compound; method; remark; result
Ru(CH3C(CH2)C(CH2)CH2)* on Ru(10-15); optB88-vdW//rev-vdW-DF2; the same calculation in rev-vdW-DF2 missed its lab check; formation energy, ΔE_form, using solid Ru, CH4 gas and H2 gas as references 3.31 eV
SiF3/Mo(111) adsorption system; rev-vdW-DF2; this method missed its lab check; formation energy referenced to gas-phase HF, SiH4 and H2 -5.58 eV